Simulation summary

ωB97M-V//PBE0-D3(BJ) run on gas-phase reaction WCl5(NCMe) → WCl5 + MeCN, NCMe: acetonitrile (remark: this method missed its lab check; spin-orbit coupling is treated only roughly) finished: bond dissociation enthalpy at 298 K = 72.7 kJ/mol, Gibbs energy of reaction at 298 K and 1 bar = 33 kJ/mol, Gibbs energy of reaction at 500 K and 1 bar = 5 kJ/mol, Gibbs energy of reaction at 700 K and 1 bar = -22 kJ/mol
ωB97M-V//PBE0-D3(BJ) run on gas-phase reaction AlMeF2 → AlMeF + F (remark: not checked against measurements) finished: bond dissociation enthalpy at 298 K = 662.8 kJ/mol, Gibbs energy of reaction at 298 K and 1 bar = 619 kJ/mol, Gibbs energy of reaction at 500 K and 1 bar = 589 kJ/mol, Gibbs energy of reaction at 700 K and 1 bar = 559 kJ/mol
r2SCAN-D4//PBE0-D3(BJ) run on gas-phase reaction NbF5(py) → NbF5 + pyridine, py: pyridine (remark: not checked against measurements) finished: bond dissociation enthalpy at 298 K = 122.8 kJ/mol
ωB97M-V//PBE0-D3(BJ) run on gas-phase reaction LaCl3(CO) → LaCl3 + CO (remark: not checked against measurements) finished: bond dissociation enthalpy at 298 K = 42.8 kJ/mol, Gibbs energy of reaction at 298 K and 1 bar = 3 kJ/mol, Gibbs energy of reaction at 500 K and 1 bar = -25 kJ/mol, Gibbs energy of reaction at 700 K and 1 bar = -53 kJ/mol
r2SCAN-D4//PBE0-D3(BJ) run on gas-phase reaction GeMe3 → GeMe2 + Me (remark: a structure keeps a stray imaginary mode) finished: bond dissociation enthalpy at 298 K = 205.4 kJ/mol
PBE0-D3(BJ) run on the gas-phase reaction SnCl3(OSiH3) → SnCl2(OSiH3) + Cl finished: bond dissociation enthalpy at 298 K = 346.5 kJ/mol, reaction entropy at 298 K and 1 bar = 142 J/(mol K)
ωB97M-V//PBE0-D3(BJ) run on the gas-phase reaction SnH3(NH2) → SnH3 + NH2 (remark: not checked against measurements) finished: bond dissociation enthalpy at 298 K = 308.7 kJ/mol, Gibbs energy of reaction at 298 K and 1 bar = 266 kJ/mol, Gibbs energy of reaction at 500 K and 1 bar = 236 kJ/mol, Gibbs energy of reaction at 700 K and 1 bar = 207 kJ/mol
PBE0-D3(BJ) run on gas-phase reaction WBr3 → WBr2 + Br (remark: a ground state's spin is unsure) finished: bond dissociation enthalpy at 298 K = 363.6 kJ/mol, reaction entropy at 298 K and 1 bar = 138 J/(mol K)
PBE0-D3(BJ) run on gas-phase reaction AlEt2 → AlEt + Et (remark: not checked against measurements) finished: bond dissociation enthalpy at 298 K = 173.5 kJ/mol, reaction entropy at 298 K and 1 bar = 175 J/(mol K)
ωB97M(2)//PBE0-D3(BJ) run on gas-phase reaction Si(OMe)3(SH) → Si(OMe)3 + SH (remark: not checked against measurements) finished: bond dissociation enthalpy at 298 K = 410.5 kJ/mol
PBE0-D3(BJ) run on gas-phase reaction TaF4(OtBu) → TaF4 + OtBu (remark: not checked against measurements) finished: bond dissociation enthalpy at 298 K = 441.5 kJ/mol, reaction entropy at 298 K and 1 bar = 181 J/(mol K)
CCSD(T)//PBE0-D3(BJ) run on gas-phase reaction TiCp2(NH2)2 → TiCp2(NH2) + NH2 (remark: not checked against measurements) finished: bond dissociation enthalpy at 298 K = 235.8 kJ/mol